{"formula": "ordered Al0.5Ga0.5Se", "sg": "Cm, monoclinic", "xc": "HSE06+D3", "calculated Eg (direct) [eV]": 2.399, "orientationally averaged effective hole mass (harmonic average) [m₀]": 0.456}
{"formula": "K4Ag3AuZr2S8", "sg": "C2", "case": "+1.6% uniaxial strain along [001]", "xc": "HSE06", "remark": "doubtful", "orientationally averaged effective hole mass (harmonic average) [m₀]": 0.746}